Formula	Space group	System	Functional	Remark	Result
In$_2$Ti$_3$V	Amm2, orthorhombic	-	GGA-PBEsol	-	total magnetic moment per atom 0.0 μB per atom
RbKSe5	Cm	(010) surface, 8.4 Å film	HSE	-	surface energy γ 0.2 J/m^2
AlAs$_2$S$_8$Sc	P$\bar{4}$, tetragonal	-	GGA-PBEsol	doubtful	orientationally averaged effective hole mass (harmonic average) 1.862 m0
NaRhSe$_2$	R3m, rhombohedral	chlorine replacing selenium (site 1 of 2), 12.5% Cl	r²SCAN	doubtful	cell length c 20.08 angstrom; doped-site bond distance d$_{avg}$, averaged over the 3 nearest neighbours 2.769 angstrom